Computed values

r²SCAN+rVV10 with HSE06 band edges gives a film of cubic ZnSe(110) on cubic ZrOS(110) a ΔE<sub>v</sub> (ZnSe relative to ZrOS) of 1.27 eV and a ΔE<sub>c</sub> (ZnSe relative to ZrOS) of 0.130 eV.
r²SCAN+rVV10 with HSE06 band edges gives a film of cubic ZnTe(110) on cubic PbSe(110) a ΔE<sub>v</sub> (ZnTe relative to PbSe) of -0.0483 eV and a ΔE<sub>c</sub> (ZnTe relative to PbSe) of 1.67 eV.
r²SCAN+rVV10 with HSE06 band edges gives P-3m1 MgBr2(0001) on F-43m ZnSe(110) a ΔE<sub>v</sub> (MgBr<sub>2</sub> relative to ZnSe) of -1.74 eV and a ΔE<sub>c</sub> (MgBr<sub>2</sub> relative to ZnSe) of 1.38 eV.
r²SCAN+rVV10 with HSE06 band edges predicts that a film of hexagonal CdS(10-10) on monoclinic AlNbO<sub>4</sub>(001) has a ΔE<sub>v</sub> (CdS relative to AlNbO<sub>4</sub>) of 2.30 eV and a ΔE<sub>c</sub> (CdS relative to AlNbO<sub>4</sub>) of -0.628 eV.